crystal	symmetry	case	functional	result
O7TaY3	Cmcm	Mo-on-Ta substitution, substitution level 1/4	r²SCAN+rVV10	calculated largest gap near EF 1.712 eV; calculated energy separation between the highest filled and lowest empty states 0.742 eV
Cl6NbRb	R-3	-	r2SCAN	atomic volume 27.7 Å³/atom